Calculated properties

At the DFT-r2SCAN level, Ca4SmO(BO3)3 (Cm) shows a B–O nearest-neighbor distance of 1.37 angstrom, a Sm–O nearest-neighbor distance of 2.26 angstrom and a Ca–O nearest-neighbor distance of 2.31 angstrom.
According to r²SCAN+rVV10, 3R-WSe2 has a W–Se nearest-neighbor distance of 2.53 angstrom.
At the DFT-r2SCAN level, defect zinc-blende Si3P4 shows a Si–P nearest-neighbor distance of 2.27 angstrom.
At the DFT-r2SCAN level, ZnPdPt2O6 (Cmmm) shows a Pd–O nearest-neighbor distance of 1.97 angstrom, a Pt–O nearest-neighbor distance of 2.01 angstrom and a Zn–O nearest-neighbor distance of 2.17 angstrom.
At the DFT-r2SCAN level, BaCu3InS4 (Ama2) shows a Cu–S nearest-neighbor distance of 2.27 angstrom, an In–S nearest-neighbor distance of 2.44 angstrom and a Ba–S nearest-neighbor distance of 3.22 angstrom.
At the r²SCAN+U level, perovskite KCoF3 (Pm-3m) shows a Co–F nearest-neighbor distance of 2.03 angstrom and a K–F nearest-neighbor distance of 2.87 angstrom.
At the DFT-r2SCAN level, SrCaZnP2 (Cmc2_1) shows a Zn–P nearest-neighbor distance of 2.45 angstrom, a Ca–P nearest-neighbor distance of 2.82 angstrom and a Sr–P nearest-neighbor distance of 3.05 angstrom.
At the DFT-r2SCAN level, Ag2Zn2F7 (Fd-3m) shows a Zn–F nearest-neighbor distance of 2.02 angstrom and an Ag–F nearest-neighbor distance of 2.25 angstrom.
At the DFT-r2SCAN level, BiScO4 (P2/c) shows a Bi–O nearest-neighbor distance of 2.05 angstrom and a Sc–O nearest-neighbor distance of 2.09 angstrom.
According to r²SCAN+rVV10, MnScInSe3 (Cmcm) has a Mn–Se nearest-neighbor distance of 2.45 angstrom, a Sc–Se nearest-neighbor distance of 2.73 angstrom and an In–Se nearest-neighbor distance of 3.20 angstrom.
At the r²SCAN+rVV10 level, InSbS4 (P2/m) shows a Sb–S nearest-neighbor distance of 2.50 angstrom and an In–S nearest-neighbor distance of 2.61 angstrom.
According to DFT-r2SCAN, La3Si2O7Cl3 (P21) has a Si–O nearest-neighbor distance of 1.60 angstrom, a La–O nearest-neighbor distance of 2.33 angstrom and a La–Cl nearest-neighbor distance of 2.89 angstrom.
At the r²SCAN+U level, Fe2P2O7 (P-1) shows a P–O nearest-neighbor distance of 1.52 angstrom and a Fe–O nearest-neighbor distance of 2.00 angstrom.
At the r²SCAN+rVV10 level, HfGeTe4 (Cmc2_1) shows a Ge–Te nearest-neighbor distance of 2.68 angstrom, a first-neighbor distance r(Te–Te) of 2.74 angstrom and a Hf–Ge nearest-neighbor distance of 2.83 angstrom.
At the DFT-r2SCAN level, Gd7LuO12 (I2_12_12_1) shows a Lu–O nearest-neighbor distance of 2.22 angstrom and a Gd–O nearest-neighbor distance of 2.28 angstrom.
At the r²SCAN+rVV10 level, RuC4O4F6 (P-1) shows a C–O nearest-neighbor distance of 1.24 angstrom, a C–F nearest-neighbor distance of 1.32 angstrom and a Ru–O nearest-neighbor distance of 2.05 angstrom.
According to DFT-r2SCAN, InCr5Se8 (Cm) has a Cr–Se nearest-neighbor distance of 2.48 angstrom and an In–Se nearest-neighbor distance of 3.26 angstrom.
According to r²SCAN+rVV10, ScSe5 (Cmcm) has a first-neighbor distance r(Se–Se) of 2.32 angstrom and a Sc–Se nearest-neighbor distance of 2.70 angstrom.
According to r²SCAN+rVV10, InSbSe2 (R-3m) has a Sb–Se nearest-neighbor distance of 2.92 angstrom and an In–Se nearest-neighbor distance of 3.06 angstrom.
At the r²SCAN+rVV10 level, Mg2HgZn2Se5 (I-4m2) shows a Zn–Se nearest-neighbor distance of 2.46 angstrom, a Mg–Se nearest-neighbor distance of 2.56 angstrom and a Hg–Se nearest-neighbor distance of 2.65 angstrom.
At the r²SCAN+rVV10 level, Sr2MgAs2 (Cmc2_1) shows a Mg–As nearest-neighbor distance of 2.64 angstrom and a Sr–As nearest-neighbor distance of 3.05 angstrom.
At the DFT-r2SCAN level, VPd2 (Immm) shows a first-neighbor distance r(Pd–Pd) of 2.71 angstrom and a V–Pd nearest-neighbor distance of 2.71 angstrom.
At the DFT-r2SCAN level, BaMoO4 (Pnma) shows a Mo–O nearest-neighbor distance of 1.76 angstrom and a Ba–O nearest-neighbor distance of 2.65 angstrom.
At the DFT-r2SCAN level, Mg2Ge2As3P (C2) shows a Ge–P nearest-neighbor distance of 2.34 angstrom, a Ge–As nearest-neighbor distance of 2.43 angstrom and a Mg–P nearest-neighbor distance of 2.55 angstrom.
At the r²SCAN+rVV10 level, NdTeCl (P4/nmm) shows a Nd–Cl nearest-neighbor distance of 2.97 angstrom and a Nd–Te nearest-neighbor distance of 3.25 angstrom.
According to DFT-r2SCAN, WN2 (P6_422) has a W–N nearest-neighbor distance of 1.84 angstrom.
At the DFT-r2SCAN level, Cd3BeS4 (I-42m) shows a Be–S nearest-neighbor distance of 2.14 angstrom and a Cd–S nearest-neighbor distance of 2.53 angstrom.
According to r²SCAN+rVV10, HgCd2SeS2 (Cmc2_1) has a Cd–S nearest-neighbor distance of 2.53 angstrom, a Hg–S nearest-neighbor distance of 2.56 angstrom and a Cd–Se nearest-neighbor distance of 2.64 angstrom.
According to DFT-r2SCAN, BiTaO4 (I4_1/a) has a Ta–O nearest-neighbor distance of 1.87 angstrom and a Bi–O nearest-neighbor distance of 2.44 angstrom.
According to DFT-r2SCAN, Ba2BiSbO6 (R-3) has a Sb–O nearest-neighbor distance of 2.00 angstrom, a Bi–O nearest-neighbor distance of 2.32 angstrom and a Ba–O nearest-neighbor distance of 2.77 angstrom.
According to r²SCAN+U, La2TiVO6 (P2_1/c) has a Ti–O nearest-neighbor distance of 1.97 angstrom, a V–O nearest-neighbor distance of 2.09 angstrom and a La–O nearest-neighbor distance of 2.41 angstrom.
According to r²SCAN+rVV10, Ba5In2O2 (C2/m) has a Ba–O nearest-neighbor distance of 2.45 angstrom and a first-neighbor distance r(In–In) of 2.88 angstrom.